First-principles data

kagome KV₃Sb₅, point defect Bi_Sb (6-fold site), on 1 of 15 sublattice sites | OFR2 | ΔE_sub 0.68 eV
Sr2CrTaO6 (space group I4/m) | PBEsol (remark: not the ground state) | largest local spin magnetic moment μ_spin 2.383 μB
TaCu2Zn3 (space group P4/mmm), neutral Zn-on-Ta antisite, 24-atom cell | HSE06 | electronic DOS in a window of about ±0.4 eV centered on the Fermi energy 0.282 states/eV per atom
ordered Mg₀.₂₅Cd₀.₇₅S₀.₅Se₀.₅ (space group Fmm2), point defect As_S, on 1 of 8 sublattice sites | DD-r²SCANH | theoretical occupied-unoccupied gap 1.236 eV | total spin magnetic moment of the cell 1 μB | largest local spin magnetic moment μ_spin 0.428 μB
1T-SiTe₂, point defect Br_Te, on 1 of 18 sublattice sites | r²SCAN+D3(BJ) | unit-cell edge length a 3.796 Å | c-axis length 6.686 Å | avg. dopant–NN distance (3 neighbors) 2.867 Å | change in average atomic volume 0.114 %
BaSrGa4Te8 (space group C222) | r2SCAN | volumetric mass density 5.174 g/cm³ | average nearest-neighbor distance 2.765 Å | unit-cell edge length a 6.781 Å | b-axis length 11.98 Å | c-axis length 12.05 Å | average distance from Sr to its 8 nearest neighbors 3.529 Å
beta-As₂Te₃ (space group R3̄m), nanosheet, 2-layer | LDA | ionization potential (IP) 4.87 eV
Ca₃Cu₄Ga₄ intermetallic (space group I4̄3m), point defect Pt_Cu, on 1 of 16 sublattice sites | r2SCAN | ΔE_sub -1.57 eV
ordered Mg₀.₅Zn₀.₅Zr₂ (space group P4/mmm), point defect Ti_Zr (next to 4 Mg and 8 Zr), on 1 of 16 sublattice sites | OFR2 | electronic DOS in a window of about ±0.4 eV centered on the Fermi energy 0.969 states/eV per atom
Pd13Ag3 (space group Amm2), neutral Pd vacancy (site 4 of 7), 32-atom cell, Pd-rich | AM05 (remark: doubtful: it includes the strain energy of another functional's geometry) | E_form 1.69 eV
Ti4Ru2Fe4Ir2ZnGa3 (space group Fmm2) | MACE-MPA-0 (machine-learned potential) | v_t (polycrystal) 3.077 km s⁻¹ | θ_D from elastic constants 428.8 K
La₂AuCu₂ intermetallic (space group P4/mbm), point defect Cuᵢ⁰, periodic cell with 30 atoms | r²SCAN+SOC | electronic DOS in a window of about ±0.4 eV centered on the Fermi energy 0.697 states/eV per atom
Pb3SnSe3Te (space group Amm2), neutral Te vacancy, 32-atom cell, from the pure elements | HSE06 (remark: doubtful: it includes the strain energy of another functional's geometry) | E_form 2.25 eV
La4N2Se3 (space group C2/c), Ge substituting for N, 12.5% Ge | r²SCAN+D3(BJ)-ATM | total spin magnetic moment of the cell 1 μB | largest local spin magnetic moment μ_spin 0.356 μB
ThOs2 (space group Fd-3m), neutral Os vacancy, 24-atom cell, Os-rich | mBEEF | E_form 1.88 eV
La₄Pt₃Au intermetallic (space group Pmm2), point defect V_La⁰ (next to 7 Pt), periodic cell with 32 atoms | r2SCAN | electronic DOS in a window of about ±0.4 eV centered on the Fermi energy 0.728 states/eV per atom
Cu3InSe4 (space group I-42m), (100) surface, 5.6 Å film | HISS | electron affinity (EA) 4.06 eV
GeAs₂ (space group Pbam), nanosheet, thickness 1 layer | LDA | theoretical minimum direct band gap 1.273 eV; vs observed: bulk GeAs2 (orthorhombic GeAs2 type, Pbam): band gap 1.06 eV
Sc5IrZn4 (space group P4/mmm), (101) surface, 12.8 Å film | HSE06 | theoretical band gap E_g 0.00 eV
ZnGeP₂ (space group C2) | AFQMC | cohesive energy 3.330 eV/atom
Nb5Mn (space group P4/mmm), (110) surface, 9.0 Å film | HSE06 (remark: doubtful: it includes the strain energy of another functional's geometry) | E_surf 2.46 J/m2
SrZnOTe (space group Cmc21), (100) surface, 4.2 Å film | HISS (remark: doubtful: it includes the strain energy of another functional's geometry) | E_surf 0.49 J/m2
Pt₄Ag intermetallic (space group R3̄m), (101̄1) surface plane, 4.8 Å thin film | PBEsol | E_surf 1.94 J/m2
Ti2PdCu2 (space group P4/nmm), (110) surface, 4.5 Å film | r2SCAN | average nearest-neighbor distance 2.478 Å | slab thickness d between the centres of the outermost atoms 2.342 Å | shortest nearest-neighbor distance 2.432 Å